crystal & system & functional & nearest-neighbour Y–S distance, charge state +2 [Å] & off-centre displacement of the Y atom at charge +2 [Å] & nearest-neighbour Y–S distance, charge state 0 [Å] & off-centre displacement of the Y atom at charge 0 [Å] & nearest-neighbour Y–S distance, charge state -2 [Å] & off-centre displacement of the Y atom at charge -2 [Å] \\
\hline
stibnite antimony trisulfide & substitutional Y impurity at the Sb site, Wyckoff position 4c, coordinated by 5 S at an average distance of 2.70 Å & hybrid DFT (HSE06) & 2.69 & 0.89 & 2.75 & 0.45 & 2.74 & 0.44 \\